formula & symmetry & case & functional & remark & result & observed \\
\hline
Ir$_7$Rh & Fm$\bar{3}$m & - & PBEsol & - & D(E) averaged from about 0.4 eV below to about 0.4 eV above E$_F$ 0.994 states/eV per atom & - \\
NaTaN$_2$ & R$\bar{3}$m & - & r2SCAN & - & cell length a 3.124 Å; lattice parameter c 16.88 Å; mass per unit volume 8.097 g/cm3; average distance from each atom to its closest neighbor 2.205 Å; mean separation ⟨d⟩ between sodium and its 6 closest neighbors 2.494 Å & a = 3.139, c = 16.925 Å \\
La$_2$PtAl$_3$ & R$\bar{3}$m & Zn-for-Al substitution (Zn$_{Al}$), substituted fraction x = 1/12 & TM & doubtful: it includes the strain energy of another functional's geometry & energy of substitution 0.37 eV & - \\
D022 TiAl$_3$ & - & W-for-Ti substitution (W$_{Ti}$), substituted fraction x = 1/9 & PBEsol & - & energy of substitution 0.78 eV & - \\
(10$\bar{1}$0) Pb$_2$Sn$_2$SeTe$_3$ surface & R$\bar{3}$m & 5.1 Å thick film & HSE06 & - & E$_{vac}$ − E$_{VBM}$ 4.71 eV & - \\
Ca$_6$Cu$_2$N$_4$SO & I4/mmm & - & HSE06 & doubtful: it includes the strain energy of another functional's geometry & mixing energy relative to Ca$_3$CuN$_2$O and Ca$_3$CuN$_2$S in the P4/mmm structure 39.47 meV per atom & - \\
(0 1 0) Au$_8$Ag$_3$Al$_2$ surface & Cmmm & 7.5 Å thick film & PBEsol & - & D(E) averaged from about 0.2 eV below to about 0.2 eV above E$_F$ 0.335 states/eV per atom & - \\
Mg5Zn & P4/mmm & - & r2SCAN & - & D(E) averaged from about 0.2 eV below to about 0.2 eV above E$_F$ 0.395 states/eV per atom & - \\
La2BiSn3O6Br3 & Cm & - & r2SCAN & - & mean atomic volume 19.9 Å^3/atom & - \\
Hf$_3$TiS$_8$ & R$\bar{3}$m & - & HSE06+D3(BJ) & - & computed maximum bandgap in the neighbourhood of the Fermi energy 1.136 eV; computed E$_{gap}$ (HOMO-LUMO) 1.136 eV & - \\
Cr$_2$NiB$_2$ & Immm & - & r2SCAN & - & D(E) averaged from about 0.4 eV below to about 0.4 eV above E$_F$ 0.581 states/eV per atom & - \\
Hf$_2$SnSe$_5$Te & Cm & sheet, layer count 2 & r2SCAN+rVV10 & doubtful & E$_{vac}$ − E$_{VBM}$ 5.69 eV & - \\